Calculated properties

Crystal & Symmetry & Functional & Result \\
\hline
AlCo$_2$Nd$_2$ & Immm & r2SCAN meta-GGA & elastic stiffness constant C$_{44}$ 22.3 GPa; elastic stiffness constant C$_{55}$ 15.8 GPa; elastic stiffness constant C$_{66}$ 32.2 GPa \\
CuK$_2$H$_2$F$_8$ & P2$_1$/c & HSE06 hybrid DFT & calculated direct gap E$_g$^dir 2.59 eV \\
Mn$_2$Ca$_2$O$_5$ & Pbam & r²SCAN+U & bandgap pressure coefficient α$_P$ 15.3 meV/GPa; calculated volumetric deformation potential of the energy gap -1.83 eV; calculated change in the smallest direct energy gap per unit volumetric strain -1.97 eV; logarithmic volume derivative of the magnetic moment 0.23; bulk modulus of elasticity 119 GPa \\
CdInVCl6 & C2 & r²SCAN+U+rVV10 & electron effective mass 2.00 m_0 \\